Calculated properties

Formula  Space group  Case  Theory  Result
cubic Mg₂Si  Fm3̄m  +1% uniaxial strain along [111]  WC  energy relative to the unstrained cell 0.661 meV/atom; uniaxial stress, positive in tension 1.034 GPa
tetragonal AlGa₂P₃  I4̄m2  +3% biaxial strain in the (001) plane, other dimensions held  PBEsol  energy relative to the unstrained cell 20.50 meV/atom; mean in-plane stress, positive in tension 5.112 GPa